Simulation summary

## B2 InPd
r2SCAN meta-GGA results
remark: not checked against measurements
electron-phonon coupling constant λ: 0.486
transport electron-phonon coupling constant λ_tr: 0.616
logarithmic average phonon energy ω_log: 8.55 meV